crystal; case; functional; d(F–Mg) for the 6 closest Mg atoms [Å]; k_stretch(F–Mg) for the 6 nearest Mg atoms [eV/Å²]
rock-salt MgO; fluorine replacing oxygen, charge +1; DFT-PBEsol; 2.20; -0.2